orthorhombic In₂Al₃P₅ (Imm2, #44), ε_biax = +2% in the (100) plane
functional: GFN1-xTB (tight binding)
total energy per atom referenced to zero strain: 7.481 meV atom⁻¹
mean in-plane normal stress in the tension-positive convention: 2.537 GPa

orthorhombic TaNbC₂ (Pmm2, #25)
functional: PET-OMat-S (machine-learned potential)
volume: 11.7 Å3/atom

monoclinic Ba₂SrTi₃O₉ (Cm, #8), ε_biax = -1% in the (001) plane
functional: PBE+U
remark: doubtful
volume: 12.8 Å3/atom

cubic PtSb (F-43m, #216)
functional: WC
remark: doubtful: it includes the strain energy of another functional's geometry
energy relative to the P63/mmc phase: 361.3 meV atom⁻¹

rhombohedral LiWO₂ (R-3m, #166)
functional: GGA-PBE
remark: doubtful: it includes the strain energy of another functional's geometry
ΔE_f: -1.71 eV per atom

anatase TiO2 (I41/amd), +1% biaxial strain in the (001) plane
functional: GGA-PBEsol
softest optical mode frequency at q = 0 (negative if unstable): 121.6 1/cm
mean high-frequency relative permittivity: 6.753
mean long-wavelength refractive index: 2.599
linear birefringence (e-ray index minus o-ray index): -0.103
experiment: unstrained TiO2 (anatase, I41/amd): electronic permittivity = 6.25 (at 600 nm), refractive index = 2.52 (powder, pigment), size of the birefringence = 0.07 (single crystal, at 589 nm)

hexagonal SiGe (P-6m2, #187), -1.5% (10-10) biaxial strain, out-of-plane dimension fixed
functional: HSE
calculated E_g^dir: 0.949 eV

trigonal CuCl₂ (P-3m1, #164)
functional: DFT-LDA
net spin moment: 0.33 μB/atom